Computed values

Sn3SeTe2 [P-3m1], lattice fixed to that of Ge3SeTe2
functional: LDA
lowest optical phonon at the zone centre (negative if imaginary): 85.35 cm⁻¹

Pd3Sn2S2 [R-3m]
functional: PET-OMat-S (machine-learned potential)
lowest optical phonon at the zone centre (negative if imaginary): 36.15 cm⁻¹